First-principles data

HISS + transition-state theory with a kT/h prefactor gives oxygen vacancy near the interface of silicon (001) with HfSiO4 (0.7 Å into the amorphous HfSiO4 from interface 2, the lower (001) face of Si against HfSiO4, total charge +1, reaction: H in the O vacancy → the vacancy + H on a nearby anion) (remark: one path at one site in one model; not checked against measurements) a log10 of the ZPE-corrected forward rate constant in s⁻¹ at 125 °C of -15.1, a log10 of the ZPE-corrected forward rate constant in s⁻¹ at 400 °C of -3.4, a log10 kr (s⁻¹, ZPE-corrected, T = 125 °C) of 0.5 and a log10 kr (s⁻¹, ZPE-corrected, T = 400 °C) of 5.8.

r2SCAN+rVV10 + transition-state theory with a kT/h prefactor predicts that regular Si-O bonding site near the all-amorphous interface of HfO2 on SiO2 (1.3 Å into the amorphous SiO2 from interface 1, total charge 0, reaction: among the atoms of Si-O + HCl, a step that breaks Cl-H and forms O-H and Si-Cl) (remark: one path at one site in one model; a more direct path may be much lower; more than one step, with one saddle converged; not checked against measurements) has a log10 of the ZPE-corrected forward rate constant in s⁻¹ at 125 °C of -21.4 and a log10 of the ZPE-corrected forward rate constant in s⁻¹ at 400 °C of -7.1.